At the rev-vdW-DF2 level, an ordered monolayer of the carboxylic acid C7H5F9O2 (R-COOH → RCOO* + ½ H2, R = 1H,1H,2H,2H-perfluorohexyl) on bare Cu(111) (3.04 molecules per nm², 1 per cell) shows a number of gauche bonds in the tails of 0 per cell, a mean number of bonds to the surface of 2 per molecule and a mean bond length from the molecule's O to the surface's Cu of 2.00 Å.
According to rev-vdW-DF2, an ordered monolayer of the amine C18H39N (R-NH2 → RNH2*, R = octadecyl) on bare Mo(110) substrate (4.09 molecules/nm², 2 per cell) has a number of gauche bonds in the tails of 0 per cell, a mean number of bonds to the surface of 1 per molecule and a mean bond length from the molecule's N to the surface's Mo of 2.33 Å.
At the rev-vdW-DF2 level, an ordered monolayer of the phosphonic acid C10H6F17O3P (R-PO(OH)2 → RPO3H* + H*, R = 1H,1H,2H,2H-perfluorodecyl, H* on a surface anion) on clean monoclinic ZrO2(-111) (2.25 molecules/nm², 1 per cell) (remark: protons moved, so the layer isn't quite the equation's product) shows a number of gauche bonds in the tails of 0 per cell, a mean number of bonds to the surface of 3 per molecule and a mean bond length from the molecule's O to the surface's Zr of 2.19 Å.
According to rev-vdW-DF2, an ordered monolayer of the amine C18H39N (R-NH2 → RNH2*, R = octadecyl) on bare α-Al2O3(0001) slab (3.41 molecules/nm², 2 per cell) has a number of gauche bonds in the tails of 0 per cell, a mean number of bonds to the surface of 1 per molecule and a mean bond length from the molecule's N to the surface's Al of 2.02 Å.
At the rev-vdW-DF2 level, an ordered monolayer of the amine C12H27N (R-NH2 → RNH2*, R = dodecyl) on clean monoclinic WO3(001) (3.69 molecules/nm², 2 per cell) shows a number of gauche bonds in the tails of 0 per cell, a mean number of bonds to the surface of 1 per molecule and a mean bond length from the molecule's N to the surface's W of 2.34 Å.
According to rev-vdW-DF2, an ordered monolayer of the phosphonic acid C8H19O3P (R-PO(OH)2 → RPO3H* + H*, R = octyl, H* on a surface anion) on bare rutile TiO2(110) (2.61 molecules/nm², 1 per cell) (remark: sensitive to the slab's thickness) has a number of gauche bonds in the tails of 0 per cell, a mean number of bonds to the surface of 2 per molecule and a mean bond length from the molecule's O to the surface's Ti of 2.04 Å.
At the rev-vdW-DF2 level, an ordered monolayer of the alcohol C4H10O (R-OH → RO* + ½ H2, R = butyl) on bare Ru(0001) substrate (4.54 molecules/nm², 2 per cell) shows a number of gauche bonds in the tails of 0 per cell, a mean number of bonds to the surface of 2.5 per molecule and a mean bond length from the molecule's O to the surface's Ru of 2.16 Å.
According to rev-vdW-DF2, an ordered monolayer of the sulfonic acid C4H10O3S (R-SO3H → RSO3* + ½ H2, R = butyl) on bare Co(0001) substrate (3.81 molecules/nm², 1 per cell) has a number of gauche bonds in the tails of 0 per cell, a mean number of bonds to the surface of 2 per molecule and a mean bond length from the molecule's O to the surface's Co of 2.00 Å.
At the rev-vdW-DF2 level, an ordered monolayer of the amine C4H11N (R-NH2 → RNH2*, R = butyl) on clean monoclinic HfO2(-111) (2.29 molecules/nm², 1 per cell) shows a number of gauche bonds in the tails of 0 per cell, a mean number of bonds to the surface of 1 per molecule and a bond length from the molecule's N to the surface's Hf of 2.35 Å.
At the rev-vdW-DF2 level, an ordered monolayer of the alcohol C12H26O (R-OH → RO* + ½ H2, R = dodecyl) on bare W(110) substrate (3.54 molecules/nm², 1 per cell) shows a number of gauche bonds in the tails of 0 per cell, a mean number of bonds to the surface of 3 per molecule and a mean bond length from the molecule's O to the surface's W of 2.20 Å.
At the rev-vdW-DF2 level, an ordered monolayer of the phosphonic acid C6H6F9O3P (R-PO(OH)2 → RPO3H* + H*, R = 1H,1H,2H,2H-perfluorohexyl, H* on a surface anion) on clean Cu2O(111) surface (2.15 molecules/nm², 2 per cell) (remark: a non-stoichiometric surface may be more stable; a proton has passed between the heads, so the equation gives their average form; includes a rearrangement of the surface) shows a number of gauche bonds in the tails of 0 per cell, a mean number of bonds to the surface of 2 per molecule and a mean bond length from the molecule's O to the surface's Cu of 1.95 Å.
At the rev-vdW-DF2 level, an ordered monolayer of the phosphonic acid C4H11O3P (R-PO(OH)2 → RPO3* + H2, R = butyl) on clean TiN(100) surface (3.2 molecules/nm², 2 per cell) shows a number of gauche bonds in the tails of 0 per cell, a mean number of bonds to the surface of 3 per molecule and a mean bond length from the molecule's O to the surface's Ti of 2.02 Å.